With DFT-PBEsol, we obtain for CdZnS2 (space group P63mc) (-2% biaxial strain in the (10-10) plane) (remark: without LO-TO splitting) a highest-frequency Γ mode without LO–TO splitting of 347 cm⁻¹.
With MEAM (force field), we obtain for MgAl (space group R-3m, no. 166) (remark: without LO-TO splitting) a highest-frequency Γ mode without LO–TO splitting of 293 cm⁻¹.
Calculations on HfTiN$_2$ (space group P4/mmm, no. 123) with PET-OMat-S (machine-learned potential) (remark: without LO-TO splitting) yield a highest-frequency Γ mode without LO–TO splitting of 533 cm⁻¹.
Calculations on a sheet of ZrS2 (-0.75% biaxial strain in its plane) with DFT (r2SCAN) (remark: without LO-TO splitting) yield a highest-frequency Γ mode without LO–TO splitting of 354 cm⁻¹.